Computed values

An aluminum-on-copper antisite in monoclinic CuAl [C2/m] (site of multiplicity 4 and symmetry m, lowest such form found, cell with β = 125°) was studied in PBEsol + dilute-defect thermodynamics (remark: not checked against measurements), where its effective formation energy at 300 °C in the stoichiometric crystal equals 0.58 eV, its E_f^eff (300 °C, 0.2 at.% excess Al) equals -0.01 eV and its E_f^eff (300 °C, 0.2 at.% excess Cu) equals 0.98 eV.